DFT results

| crystal | system | method | remark | film-interior average bond length of nitrogen bound to 4 cations [Å] | mean Bader charge of N bound to 4 cations inside the film [e] |
|---|---|---|---|---|---|
| a free-standing (111) film of 5 cation layers cut from cubic (fluorite, Fm-3m) CeO2 | with 1 × (3 O replaced by 2 N) on each face per 51 Å² cell | r²SCAN+rVV10 | not checked against measurements | 2.34 | -1.38 |